Computed values

r²SCAN predicts that N on O's site with added F near the interface of amorphous SiO2 on amorphous InGaZnO4 (3.0 Å into the amorphous InGaZnO4 from interface 1) (remark: one site in one model; includes a wider rearrangement of the stack; an unsure charge correction; its depth differs with its charge; not checked against measurements) has a binding energy with respect to atomic F (positive = exothermic binding) at E_F = E_C of amorphous InGaZnO4 of 3.87 eV.

HISS gives an F-decorated N dangling bond with two Si neighbours near the interface of Si3N4 on the polar surfaces of Al0.25Ga0.75N (1.8 Å into the amorphous Si3N4 from interface 2, the N face, (000-1), of Al0.25Ga0.75N against Si3N4) (remark: one site in one model; the site was built around H, so may be tight; a lower structure may be missing; a nearby site is lower; a lower state of another sort isn't counted; not checked against measurements) a binding energy E_b referenced to an isolated F atom, positive for a bound state, with the defect charge unchanged at 0 of 2.15 eV and a binding energy E_b referenced to an isolated F atom, positive for a bound state, with the defect charge unchanged at -1 of -0.19 eV.

HISS gives a normal Si-Si bond with an extra F atom near the interface of SiO2 on the (001) face of Si0.75Ge0.25 strained to Si (1.6 Å into the Si0.75Ge0.25 from interface 1) (remark: one site in one model; not checked against measurements) a binding energy E_b referenced to an isolated F atom, positive for a bound state, with the defect charge unchanged at +1 of 5.51 eV, an energy gain upon attaching an isolated fluorine atom with the electron chemical potential at the VBM of Si0.75Ge0.25 of 4.49 eV and a BE w.r.t. free F atom (positive = bound, midgap E_F in Si0.75Ge0.25) of 3.90 eV.

HISS gives a nitrogen dangling bond with two Si neighbours and one Ga neighbour plus an added F atom, near the interface of Si3N4 grown on the polar faces of GaN (1.3 Å into the amorphous Si3N4 from interface 1, the Ga face, (0001), of GaN against Si3N4) (remark: one site in one model; the site was built around H, so may be tight; a lower structure may be missing; the passivant doesn't stay bonded at the defect; the defect moves or rebonds away from this site; not checked against measurements) a binding energy E_b referenced to an isolated F atom, positive for a bound state, with the defect charge unchanged at -1 of 2.10 eV, a BE w.r.t. free F atom (positive = bound, midgap E_F in GaN) of 2.48 eV and an energy released on binding a free F atom with the Fermi level at the bottom of the GaN conduction band of 4.51 eV.

HSE predicts that an O vacancy with added F near the interface of Al2O3 on 4H-SiC(0001) (0.8 Å into the amorphous Al2O3 from interface 1, the Si face, (0001), of 4H-SiC against Al2O3) (remark: one site in one model; includes a wider rearrangement of the stack; not checked against measurements) has a binding energy E_b referenced to an isolated F atom, positive for a bound state, with the defect charge unchanged at 0 of 4.09 eV, a F binding energy E_b (free-atom reference, positive if bound, E_F at 4H-SiC midgap) of 6.16 eV and a F removal energy referenced to the free atom at E_F = E_v + E_g of 4H-SiC (positive if bound) of 4.97 eV.

HSE gives an In dangling bond (backed by two P and one O) with added F near the interface of Al2O3 on In-terminated InP(001) (0.3 Å into the InP from interface 2, the lower cation-terminated (001) face of InP against Al2O3) (remark: one site in one model; the site was built around H, so may be tight; a lower structure may be missing; the passivant also bonds to other atoms; not checked against measurements) a binding energy E_b referenced to an isolated F atom, positive for a bound state, with the defect charge unchanged at 0 of 5.47 eV.

r²SCAN predicts that near-interface C_O plus F in an a-Al2O3/a-InGaZnO4 stack (1.2 Å into the amorphous InGaZnO4 from interface 1) (remark: one site in one model; a nearby site is lower; a lower state of another sort isn't counted; includes a wider rearrangement of the stack; an unsure charge correction; its depth differs with its charge; not checked against measurements) has a binding energy E_b referenced to an isolated F atom, positive for a bound state, with the defect charge unchanged at +5 of 6.68 eV.

r²SCAN predicts that an interfacial N dangling bond backed by three Ga, with F added, in Al2SiO5/GaN(0001) (1.2 Å into the GaN from interface 2, the N face, (000-1), of GaN against Al2SiO5) (remark: one site in one model; the site was built around H, so may be tight; a lower structure may be missing; the passivant doesn't stay bonded at the defect; the defect moves or rebonds away from this site; its depth differs with its charge; not checked against measurements) has a binding energy E_b referenced to an isolated F atom, positive for a bound state, with the defect charge unchanged at -1 of 3.77 eV, a BE w.r.t. free F atom (positive = bound, midgap E_F in GaN) of 3.77 eV and an energy released on binding a free F atom with the Fermi level at the bottom of the GaN conduction band of 4.48 eV.

HISS predicts that C on O's site with added F near the interface of amorphous HfO2 on amorphous In2O3 (6.4 Å into the amorphous In2O3 from interface 1) (remark: one site in one model; includes a wider rearrangement of the stack; a lower state of another sort isn't counted; an unsure charge correction; its depth differs with its charge; not checked against measurements) has an energy released on binding a free F atom, with the Fermi level at the valence-band maximum of amorphous In2O3 of 1.70 eV, a fluorine binding energy (positive when bound, relative to the free atom) for a midgap Fermi level in amorphous In2O3 of 3.18 eV and a binding energy with respect to atomic F (positive = exothermic binding) at E_F = E_C of amorphous In2O3 of 4.66 eV.

r²SCAN predicts that a C dangling bond (backed by three Si, a C adatom over a second-layer C) with added F near the interface of SiO2 on the polar faces of 4H-SiC (model 2) (0.4 Å into the amorphous SiO2 from interface 1, the Si face, (0001), of 4H-SiC against SiO2) (remark: one site in one model; the site was built around H, so may be tight; a lower structure may be missing; not checked against measurements) has a binding energy E_b referenced to an isolated F atom, positive for a bound state, with the defect charge unchanged at 0 of 4.80 eV, an energy released on capture of an isolated fluorine atom from vacuum (E_F − E_V = 0 in 4H-SiC) of 2.75 eV, a F binding energy E_b (free-atom reference, positive if bound, E_F at 4H-SiC midgap) of 4.05 eV and a F removal energy referenced to the free atom at E_F = E_v + E_g of 4H-SiC (positive if bound) of 4.80 eV.

HSE predicts that an O vacancy with added F near the interface of monoclinic HfO2(001) on amorphous SiO2 (0.7 Å into the monoclinic HfO2 from interface 1) (remark: one site in one model; not checked against measurements) has a binding energy E_b referenced to an isolated F atom, positive for a bound state, with the defect charge unchanged at +1 of 6.77 eV, a binding energy (positive if bound) relative to a free F atom (Fermi level at the VBM of monoclinic HfO2) of 2.86 eV and a binding energy (positive if bound) relative to a free F atom (Fermi level at mid-gap of monoclinic HfO2) of 5.70 eV.

HISS predicts that the F-decorated V_O near the interface between SiO2 and the polar GaN surfaces (1.4 Å into the amorphous SiO2 from interface 2, the N face, (000-1), of GaN against SiO2) (remark: one site in one model; not checked against measurements) has a binding energy E_b referenced to an isolated F atom, positive for a bound state, with the defect charge unchanged at +1 of 6.55 eV and a binding energy E_b referenced to an isolated F atom, positive for a bound state, with the defect charge unchanged at 0 of 3.78 eV.